formula	case	functional	result
dimethylaluminum chloride on clean Cu(100)	coverage 0.99 per nm², intact	vdW-DF2	shortest bond from adsorbate Al to surface Cu 2.71 Å
Al(hfac) adsorbed on Al-terminated θ-CuAl2(001)	hfac: hexafluoroacetylacetonate	rev-vdW-DF2	shortest bond from adsorbate Al to surface Cu 2.64 Å; shortest bond from adsorbate Al to surface Al 2.69 Å; shortest bond from adsorbate O to surface Al 1.87 Å; shortest bond from adsorbate C to surface Al 2.18 Å; longest Al-O bond length within the adsorbate 1.95 Å; longest O-C bond length within the adsorbate 1.47 Å